Calculated properties

Within HSE06+BSE, double antiperovskite I2Li6OS is found to have a n at 589 nm including e–h interaction of 2.284.
Ca2O8Si3 (space group C2/m) was studied in HSE06+BSE, where its n at 589 nm including e–h interaction equals 1.817.
Within HSE06+BSE, Ba2ZrSnO6 (space group Fm-3m) is found to have a n at 589 nm including e–h interaction of 2.155.
As measured, Ga2O3 (β, C2/m) has a refractive index of 1.89. gallium sesquioxide (Ga2O3) (space group Ia-3) was studied in HSE06+BSE, where its n at 589 nm including e–h interaction equals 1.953.
When BaO (rock-salt, Fm-3m) is measured, the refractive index is 1.98 (at 589 nm). Within HSE06+BSE, NiAs-type baria (space group P63/mmc) is found to have a n at 589 nm including e–h interaction of 2.102.
SSeSi (space group Ima2) (at 8 GPa) was studied in G0W0+BSE, where its n at 589 nm including e–h interaction equals 2.577.
Within G0W0+BSE, MgS4Zn3 (space group P-4m2) is found to have a n at 589 nm including e–h interaction of 2.352.
When ZnGa2O4 (spinel, Fd-3m) is measured, the refractive index is 1.936 (single crystal, at 800 nm, ellipsometry). zinc gallium oxide (ZnGa2O4) (space group Cmcm) was studied in HSE06+BSE, where its n at 589 nm including e–h interaction equals 2.059.
Within HSE06+BSE, BiNbO6Sr2 (space group R-3) is found to have a n at 589 nm including e–h interaction of 2.570.
Be2SSe (space group P-4m2) (-0.8% uniaxial strain along [110]) was studied in HSE06+BSE, where its n at 589 nm including e–h interaction equals 2.557.
O6Sr2TaTl (space group C2/m) was studied in HSE06+BSE, where its n at 589 nm including e–h interaction equals 2.290.
beta-tellurium(VI) oxide (-0.8% uniaxial strain along [0001]) was studied in G0W0+BSE, where its n at 589 nm including e–h interaction equals 2.070.
Measurements on unstrained SiC (wurtzite, P63mc) find a refractive index of 2.648 (at 589.5 nm). Within HSE06+BSE, 8H-carborundum (-3% uniaxial strain along [1-100]) is found to have a n at 589 nm including e–h interaction of 2.715.
Within HSE06+BSE, MgTe (space group R3m) (+1% biaxial strain in the (0001) plane) is found to have a n at 589 nm including e–h interaction of 2.739.
Measurements on SnO2 (P42/mnm) find a refractive index of 1.997 (at 589 nm). Within HSE06+BSE, tin(IV) oxide (SnO2) (space group Fddd) is found to have a n at 589 nm including e–h interaction of 2.016.
Al2GaN4Sc (space group Cmmm) (+2% biaxial strain in the (100) plane, other dimensions held) was studied in HSE06+BSE, where its n at 589 nm including e–h interaction equals 2.626.
MgLa2HfO6 (space group C2/m) was studied in HSE06+BSE, where its n at 589 nm including e–h interaction equals 2.166.
TlCdFBr2 (space group P21/m) was studied in HSE06+BSE, where its n at 589 nm including e–h interaction equals 2.247.
Within HSE06+BSE, tetragonal O3SnTi (space group P4mm) is found to have a n at 589 nm including e–h interaction of 2.707.
Within HSE06+BSE, GaAl7N8 (space group Cmmm) (-1% biaxial strain in the (001) plane) is found to have a n at 589 nm including e–h interaction of 2.340.
Br2CsK (space group R-3m) (at 1 GPa) was studied in HSE06+BSE, where its n at 589 nm including e–h interaction equals 1.824.
O8ScTaTi2 (space group I-4m2) was studied in HSE06+BSE, where its n at 589 nm including e–h interaction equals 2.370.
GaAlN2 (space group P4/mmm) (-2% biaxial strain in the (100) plane) was studied in HSE06+BSE, where its n at 589 nm including e–h interaction equals 2.480.
Within HSE06+BSE, CsI3K2 (space group P-3m1) is found to have a n at 589 nm including e–h interaction of 1.919.